Simulation summary

Task: estimate the PBEsol result for Co$_{2}$Ni$_{2}$GeSi (space group P4mm).
Answer: lattice constant a 3.387 Å, lattice constant c 5.923 Å, density 8.211 g/cm³ and mean distance to the nearest neighbour 2.255 Å

Q: What does HLE17 give for SrCdGeSe4 (space group #40)?
A: The mean electron effective mass is 0.58 electron masses.